Calculated properties

With DFT (r2SCAN), we obtain for the H interstitial at the (211) twin boundary of C11b-type WSi2 (1 solute atom per 0.85 nm²) (remark: not checked against measurements) a segregation energy from an interstitial site in bulk WSi2 (negative if bound) (most stable site) of -0.81 eV.